## NiF5 [C2/c]
r²SCAN+D3(BJ) results
remark: doubtful: it includes the strain energy of another functional's geometry
energy of formation: -1.18 eV per atom

## palladium silicide [Fm-3m], point defect As_{Si}, 1 in 8
AM05 results
density of states within about 0.4 eV of the Fermi level: 0.505 states/eV per atom

## AgLaCdF6 [P-6]
r2SCAN results
calculated band gap: 2.84 eV

## RhSn4 (110) surface [Ccce], 8.3 Å film
HSE06 results
work function: 4.35 eV

## Ti2Br4ICl [Pm]
optPBE-vdW results
volume: 30.4 Å³ per atom

## SnGeIn4Te8 [P2/m]
rev-vdW-DF2 results
volume: 30.9 Å³ per atom

## Ta8In2SnPbC4 [Imm2]
SevenNet-l3i5 (machine-learned potential) results
shear modulus (Hill average): 45.14 GPa
Young's modulus (Hill average): 123.6 GPa
highest zone-centre vibration of the computed cell: 567.2 cm⁻¹
energy of mixing from Ta4InSnC2 and Ta4InPbC2 in the P-6m2 structure: -0.720 meV/atom
Poisson's ratio (Hill average): 0.369
longitudinal speed of sound in a polycrystal: 4.052 km/s

## stannite CZGS, point defect Co_{Cu}, 1 in 10
r2SCAN results
lattice constant a: 5.272 Å
lattice constant c: 10.66 Å
change in volume per atom: 0.011 %

## VTlF2 (11-20) surface [R-3m], 9.8 Å film
PBEsol results
surface energy: 0.61 J/m²

## Co3Pt4Ni (100) surface [I4/mmm], 7.5 Å film
HSE06 results
remark: doubtful: it includes the strain energy of another functional's geometry
surface energy: 1.80 J/m²

## Y2FeC2 [C2/m]
HSE06 results
density of states within about 0.4 eV of the Fermi level: 0.294 states/eV per atom
spin polarisation near the Fermi level: -23.09 %
largest spin moment on one atom: 2.334 μB

## Rb2CaZnF6 [Fm-3m], neutral point defect F_{i}, 40-atom cell
HSE06 results
largest shift of a host atom: 0.651 Å

## NiAlGe [F-43m], point defect Co_{Ni}, 1 in 8
PET-OMat-S (machine-learned potential) results
substitution energy: 0.31 eV

## NbCoGe (100) surface [Pnma], 9.4 Å film
r2SCAN results
mean distance to the nearest neighbour: 2.404 Å
distance between the film's outermost nuclei: 9.293 Å
shortest distance between two atoms: 2.263 Å

## Pb2Sn4ZnHgSe8 [C2/m]
PBEsol results
density of states within about 0.4 eV of the Fermi level: 0.252 states/eV per atom

## SrBi2O4 [C2/m], point defect Cd_{Bi} (site 1 of 2), 1 in 8
PBEsol+SOC results
net spin moment of the cell: 0.997 μB
largest spin moment on one atom: 0.408 μB
largest orbital moment on one atom, in size: 0.002 μB

## indium(III) sulfide (100) surface [P2_1/m], 12.4 Å film
r2SCAN results
remark: doubtful: it includes the strain energy of another functional's geometry
surface energy: 0.39 J/m²

## cubic Laves phase terbium dialuminide, point defect Y_{Tb}, 1 in 8
PBEsol results
lattice constant a: 7.780 Å
mean distance from the doped site to its 16 nearest neighbours: 3.267 Å
change in volume per atom: 0.186 %

## Al5As4Sb [Cm], neutral point defect V_{Sb}, 50-atom cell, from the pure elements
r²SCAN+D4 results
remark: doubtful: it includes the strain energy of another functional's geometry
defect formation energy: 3.34 eV

## BaAuCu [P-6m2]
HISS results
remark: doubtful
density of states within about 0.4 eV of the Fermi level: 0.325 states/eV per atom

## HfWO4 [P4/nmm], (100) surface, 5.3 Å film
vdW-DF-cx results
remark: doubtful: it includes the strain energy of another functional's geometry
surface energy: 2.08 J/m²

## Mg5YAg6 [P2/m]
HSE06 results
density of states within about 0.4 eV of the Fermi level: 0.292 states/eV per atom

## SrRhF6 (11-20) surface [R-3m], 7.2 Å film
r2SCAN results
electron affinity: 7.22 eV

## Y3Zr2N4 [P-3m1], point defect W_{Zr}, 1 in 8
HSE06 results
substitution energy: 4.02 eV